RPBE run on Zn3Y2Si(112) surface [Pmc2_1, orthorhombic] (remark: on the second side of (112), next to Si, Y and Zn, at a higher saddle than the lowest, with the bond at 2.01 Å) finished: DFT-RPBE transition state energy for dissociative chemisorption of N2 = 0.516 eV
RPBE run on NiCrP(210) surface [Pnma, orthorhombic] (remark: on (210), next to Cr and Ni, at a higher saddle than the lowest, with the bond at 1.78 Å) finished: DFT-RPBE transition state energy for dissociative chemisorption of N2 = 2.985 eV
RPBE run on Ni2Co2GdB(111) surface [Cmm2, orthorhombic] (remark: on the Gd side of (111), next to Co and Gd, at a higher saddle than the lowest, with the bond at 1.27 Å) finished: DFT-RPBE transition state energy for dissociative chemisorption of N2 = 0.778 eV
RPBE run on AgLa2Si3(111) surface [Fmmm, orthorhombic] (remark: on (111), next to La and Si, at a higher saddle than the lowest, with the bond at 1.30 Å) finished: DFT-RPBE transition state energy for dissociative chemisorption of N2 = 0.93 eV
RPBE run on Ti4HfN4(31-2) surface [C2/m, monoclinic] (remark: on (31−2), nearest to Ti, at a higher saddle than the lowest, with the bond at 1.15 Å) finished: DFT-RPBE transition state energy for dissociative chemisorption of N2 = 0.023 eV
RPBE run on Li2IrSi3 [P63/mmc], (10-10) surface (remark: on (10−10), next to Li and Si, at a higher saddle than the lowest, with the bond at 1.55 Å) finished: DFT-RPBE transition state energy for dissociative chemisorption of N2 = 2.367 eV